DFT results

Formula & System & Theory & d$_{mean}$(Be), bond length [Å] \\
\hline
polar orthorhombic (Pca21) Hf0.5Zr0.5O2 with Be on 3.12% of the cation sites and compensating vacancies on 1.56% of the O sites & (001) film at 0% biaxial strain, one quasi-random Zr16Hf15BeO63 cell & r2SCAN+rVV10 & 1.564 \\